Computed values

Sr3SSe2 (Immm) was studied in DFT (PBEsol), where its orientationally averaged effective hole mass (harmonic average) equals 0.435 m_e, its G_VRH equals 31.02 GPa, its modulus of elasticity (Hill average) equals 76.61 GPa, its ν_H equals 0.235 and its longitudinal sound speed in the polycrystalline material equals 4.519 km/s.